compound	space group	functional	electronic density of states near the Fermi level (within about 0.4 eV) [states/eV per atom]
tantalum tungsten silicide TaWSi	Pnma	DFT-HSE06	0.482